Simulation summary

With DFT-HSE06, we obtain for triclinic Cu<sub>2</sub>Mg<sub>7</sub>O<sub>9</sub>(12-2) surface (P-1, No. 2) (top layer Cu<sub>2</sub>Mg<sub>7</sub>O<sub>9</sub>, then Cu<sub>2</sub>Mg<sub>7</sub>O<sub>9</sub>, from the bulk band edges) a CBM depth below vacuum of 1.73 eV.

With r2SCAN with HSE06 band edges, we obtain for N vacancy in Ge2ON2 (Cmc21) (remark: further charges may be stable) an unpaired-electron count n<sub>unp</sub> at a net charge of +3 of 0.00, an unpaired-electron count n<sub>unp</sub> at a net charge of +1 of 0.00, an unpaired-electron count n<sub>unp</sub> at a net charge of 0 of 1 and an unpaired-electron count n<sub>unp</sub> at a net charge of -1 of 0.00.

Calculations on tetragonal Ca<sub>2</sub>Ir<sub>3</sub>PdGa<sub>4</sub>(001) surface (P-4m2, No. 115) (top layer Ga, then IrPd) with DFT-r2SCAN yield an E<sub>vac</sub> − E<sub>F</sub> of 4.46 eV.

With DFT-r2SCAN, we obtain for a statistically disordered mixed crystal of Cu<sub>2</sub>Hg<sub>0.5</sub>Fe<sub>0.5</sub>GeS<sub>4</sub> (I-42m, No. 121) a volume of 19.1 Å^3/atom.

With DFT-r2SCAN, we obtain for Zr on Al's site next to interstitial H in wurtzite AlN (P63mc) (remark: at or just beyond a band edge in HSE06) a double acceptor level (−/2−) above E<sub>v</sub> of 5.24 eV.

Calculations on Bi2RuO6 (C2/m) with DFT-r2SCAN yield an energy above the convex hull of 0.0 meV/atom, a cohesion energy of 4.27 eV per atom, a ρ of 8.58 g/cc and a formation energy per atom including spin-orbit coupling of -1.058 eV per atom.

With r2SCAN+rVV10 with HSE06 band edges, we obtain for Tl on the Se site in cubic Tl<sub>3</sub>VSe<sub>4</sub> (I-43m, No. 217) a double donor level (2+/+) above E<sub>v</sub> of 1.08 eV, a double donor level (2+/+) below E<sub>c</sub> of 1.22 eV, a donor level (+/0) above E<sub>v</sub> of 2.04 eV and a donor level (+/0) below E<sub>c</sub> of 0.26 eV.

Calculations on F on O's site in Ca2(C2O4)Cl2·2H2O (C2/m) (site 4h at 0 0.19 0.5, in equilibrium with the phases into which the crystal would decompose) with r2SCAN with HSE06 band edges yield a defect formation energy E^f for a mid-gap Fermi level of 2.19 eV.